According to binary-encounter-Bethe (BEB) theory on Hartree-Fock orbitals with an ωB97M-V threshold, gaseous TeO (name: tellurium monoxide) (remark: this method missed its lab check) has a peak total electron-impact ionization cross section of 6.09 Å². At the r2SCAN meta-GGA level, Cl on O's site in amorphous In-Zn oxide (In:Zn = 1:2) (remark: a learned potential made the glass; not checked against measurements; a lower hop is often missed; one hop doesn't show how mobile it is) shows a standard deviation over sites of the lowest single-hop barrier (charge +1, Cl moves to another place) of 0.65 eV. At the binary-encounter-Bethe (BEB) theory on G0W0 levels//ωB97X-D3(BJ) level, gaseous Hf(vinyl)(OMe)3 (name: trimethoxo(vinyl)hafnium) (remark: not checked against measurements) shows a total electron-impact ionization cross section at 70 eV of 24.8 Å², a total electron-impact ionization cross section at 100 eV of 24.4 Å², a total electron-impact ionization cross section at 200 eV of 19.7 Å², a total electron-impact ionization cross section at 500 eV of 11.7 Å² and a total electron-impact ionization cross section at 1000 eV of 7.16 Å². At the rev-vdW-DF2 level, NiCl$_{2}$ adsorbed on Si-terminated NiSi$_{2}$(111) precovered with 8.7 Cl per nm² (1.15 nm² cell) (remark: this method missed its lab check on clean surfaces; the surface itself rearranges) shows an adsorption energy (negative if bound) of -0.91 eV. At the r²SCAN ΔSCF on r²SCAN+rVV10 geometries level, a C atom (in C7H9Ru; bonded to H, 2 C and Ru; one of 4 alike) of the adsorbed product of the step Ru(EtCp)2 → Ru(EtCp)* + EtCp* on bare Ru(0001) (coverage 0.99 per nm²) (remark: not checked against measurements; the product may have lower forms) shows a core-level C 1s binding-energy shift (relative to C bonded to H, 2 C and Ru in gaseous Ru(EtCp)2, the lower in binding energy of 2 such, after adding the adsorbate-free surface's work function) of -0.33 eV, an initial-state part of the C 1s shift (relative to C bonded to H, 2 C and Ru in gaseous Ru(EtCp)2, the lower in binding energy of 2 such, after adding the adsorbate-free surface's work function) of 1.76 eV and a final-state (screening) part of the C 1s shift (relative to C bonded to H, 2 C and Ru in gaseous Ru(EtCp)2, the lower in binding energy of 2 such, after adding the adsorbate-free surface's work function) of -2.09 eV. At the r²SCAN+rVV10 on r²SCAN geometries level, the recoil ejection of Co from the surface of pristine cobalt (0001) surface (kick 25° from the outward normal at a random open azimuth to the Co atom, which has 9 Co-Co bonds to the surface and is outermost, 0.63 nm² cell at 0 K) (remark: the same calculation in r2SCAN missed its lab check on differences between elements' cohesive energies) shows a frozen-atom removal energy (to take neutral Co far away with every atom frozen) of 6.25 eV. According to rev-vdW-DF2 with HSE06 band edges, interstitial Au in zinc-blende GaP [F-43m] (with the pure elements as reservoirs) (remark: a lower state may be missing; not checked against measurements) has a formation energy with Fermi level in mid gap of 3.18 eV and a most stable charge with Fermi level in mid gap of 1 e. At the G0W0@ωB97X-D3(BJ)//ωB97X-D3(BJ) level, gaseous SiF2(NH2) (name: amidodifluorosilicon) (remark: not checked against measurements) shows a binding energy of occupied level 1 (counted from the highest, with levels of like energy grouped) of 9.1 eV, a binding energy of occupied level 2 (counted from the highest, with levels of like energy grouped) of 11.3 eV, a binding energy of occupied level 3 (counted from the highest, with levels of like energy grouped) of 12.0 eV, a binding energy of occupied level 4 (counted from the highest, with levels of like energy grouped) of 15.4 eV, a binding energy of occupied level 5 (counted from the highest, with levels of like energy grouped) of 15.5 eV and a binding energy of occupied level 6 (counted from the highest, with levels of like energy grouped) of 15.8 eV. At the rev-vdW-DF2//r²SCAN+rVV10 level, the etch step *TiBr + HBr(g) → *TiBr-Br + H (on 1 O) (HBr splitting its H-Br bond; once the site has reacted with 1 HBr) on bare tetragonal SrTiO3(001), TiO2-ended (1.21 nm² cell) (remark: not checked against measurements; other bonds change too) shows a reaction energy (from the separated reactants to the product) of -1.54 eV. According to RPBE + transition-state theory with r²SCAN vibrations, the rhenium self-interstitial (Re$_{i}$) in ReAl$_{6}$ [Cmcm, orthorhombic] (remark: the same calculation in r2SCAN missed its lab check on diffusion in compounds; a lower path may exist) has a log10 of the defect's own diffusion coefficient in cm²/s at 300 °C (along b) of -14.7. According to harmonic transition-state theory on r²SCAN+rVV10//rev-vdW-DF2, Mo(NH$_{3}$)P(PF$_{3}$)$_{3}$* → Mo(NH$_{3}$)(PF$_{3}$)$_{3}$* + P* on the Mo/N-terminated β-Mo$_{2}$N(001) surface (remark: the same calculation in rev-vdW-DF2 missed its lab check on barriers; the barrier may be too low, as DFT didn't follow the whole path) has a log10 of the forward rate constant in s⁻¹ (200 °C) of 9.7, a log10 of the forward rate constant in s⁻¹ (300 °C) of 10.1, a log10 of the forward rate constant in s⁻¹ (400 °C) of 10.4 and a log10 of the backward rate constant in s⁻¹ (300 °C, per site at unit coverages) of 4.7. At the HSE06 hybrid DFT level, a C3≡Si• dangling bond near the SiO$_{2}$/4H-SiC(11$\bar{2}$0) interface (0.8 Å into the 4H-SiC from interface 2, total charge 0, reaction: Si• + H2 → Si-H + H) (remark: one path at one site in one model; this method missed its lab check) shows a reaction energy from separated reactants to separated products of 0.87 eV. According to r²SCAN+rVV10, the reaction Et* → CH2=CH2* + H* (ligand's decomposition on a metal; following C2H6 → Et* + H) on clean platinum (111) surface (1.07 nm² cell) (remark: its electronic state is in doubt) has a zero-point correction to the activation barrier of -0.13 eV and a zero-point correction to the reaction energy of -0.14 eV. According to harmonic transition-state theory on optB88-vdW//rev-vdW-DF2, the reaction of adsorbed HCOOH with adsorbed O to give adsorbed HCOO and adsorbed OH on Mo(110) pre-covered with 6.2 O atoms per nm² (1.12 nm² cell) (remark: the same calculation in rev-vdW-DF2 missed its lab check on clean surfaces' barriers; the layer rearranges into a higher form than its reference, and a lower one may exist) has a log10 of the forward rate constant in s⁻¹ (200 °C, per site at unit coverages) of 11.4, a log10 of the forward rate constant in s⁻¹ (300 °C, per site at unit coverages) of 11.6 and a log10 of the forward rate constant in s⁻¹ (400 °C, per site at unit coverages) of 11.8. At the r²SCAN ΔSCF on r²SCAN+rVV10 geometries level, a C atom (in a molecule with no bond to the surface; bonded to 3 H and C; one of 6 alike) of intact adsorbed W(NtBu)2(NMe2)2 on α-cristobalite SiO$_{2}$(101) with 4.9 Q³ silanols/nm² (coverage 0.61 per nm²) (remark: not checked against measurements) shows a core-level C 1s binding-energy shift (relative to C bonded to 3 H and C in gaseous W(NtBu)2(NMe2)2) of 0.28 eV, an initial-state part of the C 1s shift (relative to C bonded to 3 H and C in gaseous W(NtBu)2(NMe2)2) of 0.75 eV and a final-state (screening) part of the C 1s shift (relative to C bonded to 3 H and C in gaseous W(NtBu)2(NMe2)2) of -0.47 eV. At the rev-vdW-DF2//PBE0-D3(BJ) level, the gas-phase reaction CH2CHNCCH2 → CH2CNH + C2H2 (remark: not checked against measurements) shows a reaction enthalpy at 298 K of 157.1 kJ/mol.